Simulation summary

| compound | case | method | remark | adsorption energy (negative if bound) [eV] |
|---|---|---|---|---|
| H₂O adsorbed on F-bearing α-quartz SiO₂(0001) (9.7 F per nm²) | coverage 0.70 × 10¹⁴ cm⁻², molecular state | CCSD(T)-corrected RPA+rSE//r²SCAN+rVV10 | not checked against measurements | -0.29 |
| WCl₅ adsorbed at the bare (-111) face of monoclinic HfO₂ | coverage 0.76 × 10¹⁴ cm⁻², molecular state | RPBE-D3//r²SCAN+rVV10 | not checked against measurements | -2.97 |